V2RuPt (Pmmm), 4 + 4 superlattice by r2SCAN => mean distance from Ru to its 12 nearest neighbours 2.679 Å